Calculated properties

| Crystal | Symmetry | Case | Theory | Remark | Result |
|---|---|---|---|---|---|
| FeRh4 | I4/mmm | (101) face, 7.9 Å thick | hybrid DFT (HSE06) | not the ground state | density of states within about 0.2 eV of the Fermi level 0.598 states/eV per atom; spin polarisation near the Fermi level -9.28 %; largest spin moment on one atom 3.663 μB |
| ScZr2Fe | - | (001)-oriented film, ca. 8 Å thick, in the ordered crystal's own setting, outermost Fe sites occupied by Co | DFT (r2SCAN) | doubtful | work function 3.8 eV |
| WSe6ICl6 | P-1 | neutral Cl on the Se site (site 3 of 3), 28-atom simulation cell, with respect to the elemental phases | rMS-RPBEl | doubtful: it includes the strain energy of another functional's geometry | defect formation energy 0.0 eV |
| NaB6C | Amm2 | - | DFT (r2SCAN) | - | volume 8 Å³/atom |
| Ba2P | Fd-3m | (001) face, 9.8 Å thick | DFT (r2SCAN) | - | surface energy 0.3 J/m2 |
| Sc3GeS2 | - | (001)-oriented film, ≈11-Å-thick layer, film plane {110} in the underlying cubic frame, outermost Sc exchanged for Al | hybrid DFT (HSE06) | - | work function 4.5 eV |
| La6In2Al | P31m | neutral Al on the In site, 27-atom simulation cell, with respect to the elemental phases | AM05 | doubtful: it includes the strain energy of another functional's geometry | defect formation energy 0.5 eV |
| Mg2Ag3Cd3 | P-6m2 | neutral Cd vacancy, calculated in a cell of 24 atoms | DFT (r2SCAN) | doubtful | density of states within about 0.4 eV of the Fermi level 0.279 states/eV per atom |
| Rb3K2LiBi2 | R-3m | - | hybrid DFT (HSE06) | - | lattice constant a 6.243 Å; lattice constant c 30.03 Å; density 3.734 g/cm³; mean distance to the nearest neighbour 3.365 Å; mean distance from Rb to its 14 nearest neighbours 4.085 Å |
| MoRh2Co | I4/mmm | - | PET-OMat-S (machine-learned potential) | - | bulk modulus 219 GPa |
| Mo2Ru3Co2 | P3m1 | Ni substitutional on Co (site 4 of 4), doped with 25% nickel | hybrid DFT (HSE06) | - | density of states within about 0.4 eV of the Fermi level 0.645 states/eV per atom; spin polarisation near the Fermi level -13.15 %; net spin moment of the cell 7.915 μB; largest spin moment on one atom 2.271 μB |
| Ru2Co3Al5 | P4/mmm | (110) face, 8.2 Å thick | DFT (r2SCAN) | - | surface energy 2.4 J/m2 |
| NbWMoCu | F-43m | - | optB88-vdW | - | calculated gap between filled and empty levels 0.000 eV |
| Ti4TaRu | C2/m | (010) face, 4.5 Å thick | hybrid DFT (HSE06) | doubtful: it includes the strain energy of another functional's geometry | surface energy 2.3 J/m2 |
| Fr2ThI6 | P-3m1 | - | hybrid DFT (HSE06) | - | calculated smallest direct gap 4.109 eV |
| β-FeB | Pnma | (001) surface, 5.9 Å film | DFT (LDA) | - | density of states within about 0.2 eV of the Fermi level 0.633 states/eV per atom; spin polarisation near the Fermi level -53.43 %; largest spin moment on one atom 1.971 μB |
| CeAgCd2 | Fm-3m | (110) face, 5.0 Å thick | PET-OMat-S (machine-learned potential) | - | surface energy 0.1 J/m2 |
| WSi | P4/nmm | (101) face, 11.0 Å thick | hybrid DFT (HSE06) | doubtful: it includes the strain energy of another functional's geometry | surface energy 2.9 J/m2 |
| CaLa2Zn | P4/mmm | neutral N interstitial defect, calculated in a cell of 32 atoms | DFT (r2SCAN) | - | largest shift of a host atom 0.430 Å |
| Ta6MoC7 | C2/m | neutral Ta vacancy (site 1 of 3), 42-atom simulation cell, with respect to the elemental phases | hybrid DFT (HSE06) | doubtful: it includes the strain energy of another functional's geometry | defect formation energy 4.0 eV |
| In5N2PAs2 | Cm | neutral Cu interstitial defect, calculated in a cell of 30 atoms | hybrid DFT (HSE06) | - | density of states within about 0.4 eV of the Fermi level 0.072 states/eV per atom |
| TaMo2S6 | Cm | sheet, 1 layer | r2SCAN+D3(BJ) | - | cleavage energy 0.5 J/m2 |
| SnS2 (tin disulfide) | R-3m | ultrathin sheet, 1 layer thick | r2SCAN+rVV10 | - | cleavage energy 0.3 J/m2 |
| MgV2O5 | Cmcm | - | DFT-PBEsol | - | calculated widest gap near the Fermi level 0.572 eV; calculated gap between filled and empty levels 0.572 eV |